## Mg2SnSe4 (P4122, no. 91), point defect Ag_{i}
r2SCAN+rVV10 results
remark: in a cell of 28 atoms, may include the filling of a band
interstitial silver binding energy: -0.83 eV